Simulation summary

Compound & Space group & System & Method & Substitution energy [eV] \\
\hline
monoclinic HgSn4Cd3Te8 & C2/m & In on the Sn site (In_Sn) (site 1 of 2), 1/8 substitution & PET-OMAD-S (machine-learned potential) & -0.05 \\
TaSnS3Se & P3m1 & Cl substituting for S (site 2 of 3), 1 in 12 & rVV10 & -0.21 \\
monoclinic Sn4MgTe5 & C2/m & Pb on the Sn site (Pb_Sn) (site 2 of 2), 1/12 substitution & PET-OMat-S (machine-learned potential) & -0.22 \\
calcium titanate-type magnesium aluminate & - & Ge on the Mg site (Ge_Mg), 1/6 substitution & SevenNet-0 (machine-learned potential) & 5.25 \\